non-crystalline TiO2 with 4.1 surface OH groups per square nanometer, H2 adsorbed on a full inhibitor layer of butylphosphonic acid (bound by BuPO3H2 + OH* → PC4H10O3* + H2O; 3.4 per nm²), simulation cell cross-section 1.46 nm²; r2SCAN+rVV10 (remark: this method missed its lab check on layers' densities and losses; one patch of a glass that a learned potential made); energy of molecular adsorption, with negative values meaning bound -0.10 eV
SiO2 (amorphous, dried, strained and exposed Si, free OH: 1.4/nm²), O atom (in C5HF6O2; bonded to C, and to Si of the surface) of reacted hexafluoroacetylacetone (enol) (split into C5HF6O2 (on Si) and H (on O)), at a coverage of 0.69/nm²; PBEsol ΔSCF on r2SCAN+rVV10 geometries (remark: not checked against measurements; one small patch, and a learned potential made the glass; the surface is metastable, as it has a lower form; other products may be lower); core-level O 1s binding-energy shift (relative to O bonded to C in gaseous Hhfac) 0.46 eV
amorphous InGaZnO_x (In/Ga/Zn molar ratio 1/3/6), Zn atom (bonded to 4 O; 3.79 Å from the defect) at interstitial H (charge -1; as a hydroxyl; nearest metals Zn at 2.3 Å, Zn at 2.4 Å, Ga at 2.4 Å, Zn at 2.7 Å and Zn at 2.9 Å); LAK on r2SCAN geometries (remark: such values missed their lab check; a learned potential made the glass; metals trap two of the electrons, and in HSE06 such forms are almost never as stable as charge +1); ⁶⁷Zn quadrupole coupling C_Q (eQV_zz/h) 23.9 MHz
isolated system of one neutral silicon atom and one neutral chlorine atom, state: lowest found, ratio: interaction energy / unscreened nuclear repulsion energy; scalar-relativistic r2SCAN (remark: not checked against measurements); screening function φ(0.9 Å) 0.0267; screening function φ(1 Å) 0.0200; screening function φ(1.1 Å) 0.0142; screening function φ(1.2 Å) 0.00947; screening function φ(1.3 Å) 0.00580; screening function φ(1.4 Å) 0.00308
indium gallium zinc oxide (P2/m, No. 10), indium vacancy (VIn), Ga and Zn ordered in rows, charge -1, spin 1, on the In site with 6 O at a mean 2.19 Å, about C2h symmetry, nucleus: Ga with 5 O at 1.86 to 2.21 Å, 3.97 Å from the atom with the most spin, mean of 4 alike; r2SCAN on HSE06 geometries (remark: this charge is never the stable one); ⁶⁹Ga quadrupolar coupling constant CQ -9.58 MHz; local spin population from Voronoi analysis 0.000 electrons
amorphous Al2O3 with 7.2 OH per nm², reaction [C2H5O]* + Mo(cht)(CO)3 → [C2H5O]Mo(cht)(CO)2* + CO (Mo(cht)(CO)3 = tricarbonyl(cycloheptatriene)molybdenum) at a full inhibitor layer of ethanol (bound by EtOH + OH* → C2H5O* + H2O; 5.4 per nm²), less one molecule per cell,, 1.11 nm² cell, gas at 10 Pa; transition-state theory on HSE06-D3(BJ)//r2SCAN+rVV10 (remark: not checked against measurements; a spectator ligand has slipped on or left its metal; from a constrained structure, not a true saddle; one patch of a glass that a learned potential made; the slab has a lower form; with estimated vibrations); lg(r_net / s⁻¹) per site, competing pathways excluded, T = 150 °C -7.7; lg(r_net / s⁻¹) per site, competing pathways excluded, T = 250 °C -6.7; lg(r_net / s⁻¹) per site, competing pathways excluded, T = 350 °C -5.9
polar orthorhombic (Pca21) Hf0.5Zr0.5O2 with Ce on 6.25% of the cation sites, (001) layer under equibiaxial strain of +1%, one Hf15Zr15Ce2O64 special quasi-random cell, domain-wall-free switching with interchange of spacer and polar sublayers; GGA-PBEsol (remark: not checked against measurements); energy difference between the reversed and initial states at fixed dopant positions -0.2 meV per formula unit; spontaneous polarization Ps (half the switched charge along c) 48.3 μC cm⁻²
gas-phase reaction SbH2F → SbH + HF; transition-state theory on CCSD(T)//PBE0-D3(BJ) (remark: not checked against measurements; the products need a change of spin); base-10 logarithm of the high-pressure limiting rate constant (in s⁻¹) at 200 °C -11.2; base-10 logarithm of the high-pressure limiting rate constant (in s⁻¹) at 300 °C -6.8; base-10 logarithm of the high-pressure limiting rate constant (in s⁻¹) at 400 °C -3.8
bare (10-10) face of AlN, F atom (bonded to Al of the surface) of reacted HF (split into F (on Al) and H (on N)), at a coverage of 1.08/nm²; HSE06 ΔSCF on r2SCAN+rVV10 geometries (remark: its lab check passed, but had no case like this; other products may be lower); fluorine 1s ionisation energy referred to the adsorbate-free surface's vacuum level after calibration against a single measured line 689.13 eV
monoclinic hafnium(IV) oxide (P21/c, No. 14), lithium–aluminum complex (Li_i–Al_Hf), lowest-energy structure taken separately for each charge; r2SCAN meta-GGA (remark: not checked against measurements); relaxation volume (charge state +1, electron reservoir at the VBM) -2.2 Å3; Ω_rel for q = +1 with EF at the conduction-band minimum -1.3 Å3
hydroxylated monoclinic ZrO2(-111), with 4.5 bridging OH per nm², reaction O-H* + HfCl4 → O-HfCl3* + HCl at a full inhibitor layer of acetylacetone (enol) (bound by Hacac + OH* → C5H7O2* + H2O; 3.0 per nm²), 1.33 nm² cell; ωB97M-V//r2SCAN+rVV10 (remark: not checked against measurements; from a constrained structure, not a true saddle); ΔE‡ relative to the separated reactants -0.22 eV; energy barrier with respect to the adsorbed state 0.20 eV; TS energy on the inhibited surface relative to that on the uninhibited surface, each at its best site 2.19 eV
O-precovered Mo(110) (10.7 O per nm²) with adsorbed MoCl4, cell cross-section 1.12 nm^2; r2SCAN+rVV10//rev-vdW-DF2 (remark: the same calculation in rev-vdW-DF2 missed its lab check on clean surfaces; it may split as it lands; a ligand has nearly left the adsorbed molecule; an adsorbed state may be short-lived; the layer has a lower arrangement that the search missed); change in adsorption energy relative to the clean surface (positive = weaker binding) 2.92 eV